Computed values

According to DFT-r2SCAN, the Hf 4f core level of C49 HfSi2 in Cmcm (reference: hafnium, in space group 194) has an E<sub>B</sub> referred to the Fermi level of 14.47 eV, a core-electron binding energy shift (ΔCEBE) of 0.27 eV, an initial-state BE shift of 0.08 eV and a final-state contribution to the CLS of 0.19 eV.